DFT results

LAK on r2SCAN geometries gives an O atom (neighbours Ga at 1.83 Å (which has 4 O), Ga at 1.97 Å (5 O), Zn at 2.00 Å (3 O); 3.5 Å from the defect) at an O vacancy holding one H (charge 0; as H on metal; the missing O was bonded to 3 Ga; nearest metals Ga at 1.8 Å, Ga at 1.9 Å, Ga at 2.8 Å, Ga at 2.9 Å and Zn at 3.4 Å) in amorphous Ga-Zn oxide (Ga:Zn = 5:1) (remark: not checked against measurements; a learned potential made the glass; the structure isn't a minimum in HSE06; this form is never the stable one in HSE06) an isotropic hyperfine interaction constant of the ¹⁷O nucleus of -30.3 MHz, a ¹⁷O HFC tensor principal value of least magnitude of -24.5 MHz, a ¹⁷O hyperfine coupling Ayy (intermediate-magnitude principal value) of -24.5 MHz and a principal ¹⁷O hyperfine coupling constant of largest magnitude of -41.8 MHz.

HSE06 on r2SCAN geometries predicts that an O atom (neighbours Ga at 1.80 Å (which has 3 O), Zn at 1.89 Å (4 O), Zn at 1.96 Å (4 O); 2.88 Å from the defect) at an O vacancy holding one H (charge 0; as H on metal; the missing O was bonded to 1 Ga and 3 Zn; nearest metals Ga at 1.6 Å, Zn at 1.8 Å, Zn at 2.2 Å, Zn at 3.7 Å and Zn at 3.8 Å) in amorphous InGaZnO4 of low density (4.75 g/cm³) (remark: not checked against measurements; a learned potential made the glass; this form is never the stable one in HSE06) has an isotropic hyperfine interaction constant of the ¹⁷O nucleus of -64.0 MHz, a ¹⁷O HFC tensor principal value of least magnitude of -47.9 MHz, a ¹⁷O hyperfine coupling Ayy (intermediate-magnitude principal value) of -48.7 MHz and a principal ¹⁷O hyperfine coupling constant of largest magnitude of -95.5 MHz.